| Formula | Space group | Case | Method | Remark | Result |
|---|---|---|---|---|---|
| CaInLaZn | F-43m | - | PBEsol | - | C44 37.05 GPa; Drude ħω_p (rms average over x, y and z) 3.293 eV; direction-averaged resistivity scaling figure of merit (ρ_0λ) 23.54 10⁻¹⁶ Ω m²; Voigt-Reuss-Hill Poisson ratio ν_VRH 0.254; speed of sound (longitudinal, polycrystalline) 3.877 km s⁻¹; polycrystalline transverse sound velocity 2.226 km s⁻¹ |
| CrGaNb2O8 | C2/m | - | PBEsol+DMFT | - | maximum dynamically screened moment of a d shell in the paramagnetic state 2.921 μ_B; largest instantaneous d-electron local moment 3.062 μ_B |
| epsilon-bismuth(III) oxide | Pccn | (100) plane strained biaxially by +3%, remaining dimensions unchanged | PBEsol | - | strain energy 9.995 meV atom⁻¹; average in-plane stress (tensile positive) 2.826 GPa |
| S6SnZr2 | C2/m | - | HSEsol+SOC | - | theoretical VBM–CBM gap 1.37 eV |
| Pd3Zn | Pmmm | in the unit cell of Rh3Zn | HISS | doubtful: the average over energy may be far from the value at the Fermi level itself, and can even change the other way | DOS near E_F (about ±0.2 eV) 0.359 states/eV per atom |
| Ag2AlBaSn | Imm2 | - | HSEsol | - | DOS near E_F (about ±0.2 eV) 0.326 states/eV per atom |
| Co3GaSc2 | R-3m | at 5 GPa | PBEsol | - | DOS near E_F (about ±0.2 eV) 1.168 states/eV per atom |
| O5PSb | P4/nmm | - | r2SCAN | - | electron effective mass m* 0.34 m0 |
| CuPdZn2 | P4/mmm | - | PET-OMAD-S (machine-learned potential) | doubtful: it relaxed to a cell whose proportions differ from the given one's by over 8% | lowest zone-center optical phonon frequency (negative if imaginary) 128.5 1/cm |
| GePb4S3Se2 | I4mm | in the unit cell of Pb4SnS3Se2 | HSE06 | - | theoretical smallest direct gap 1.041 eV |
| Cd4S3Te | Cm | - | Stillinger-Weber (force field) | - | average volume per atom 26.9 A^3/atom |
| La4Te2Se2HF3 | Cm | - | r2SCAN | - | theoretical VBM–CBM gap 1.40 eV |